Within rev-vdW-DF2, TaNbP2 (space group Fmm2) (remark: doubtful: it includes the strain energy of another functional's geometry) is found to have an energy relative to the Pmm2 order of 0.129 meV/atom. As4Mg2SiSn (space group No. 82) (-3% biaxial strain parallel to (110)) was studied in HSE (remark: doubtful: it includes the strain energy of another functional's geometry), where its energy relative to the unstrained cell equals 14.78 meV/atom. InN4Sc2Y (space group No. 139) (ε_[100] = +1.5%, uniaxial) was studied in PET-MAD-S 1.6 (machine-learned potential), where its lowest optical phonon at the zone centre (negative if imaginary) equals 144.3 cm⁻¹. Within revPBE, a sheet of Sn3SSe5 (+2% biaxial strain in its plane) (remark: doubtful) is found to have an ionization energy of 5.99 eV. Within GGA-PBEsol, a sheet of HAlO2 (-1.2% uniaxial strain in its plane, at right angles to a shortest lattice vector) (remark: doubtful) is found to have a shortest distance from O to its first shell of neighbours of 0.975 Å. Within MACE-MPA-0 (machine-learned potential), Ge2Sc2SeTe4 (space group No. 8) is found to have a formation energy of -0.74 eV/atom. Within HSE, BaO6SnSrTi (space group No. 25) is found to have a calculated smallest direct gap of 4.957 eV. Within GGA-PBEsol, ordered W0.75Mo0.25S2 (space group No. 187) (+2.25% [1-100]/[0001] shear strain) (remark: doubtful) is found to have a mean electron effective mass of 0.53 m_e.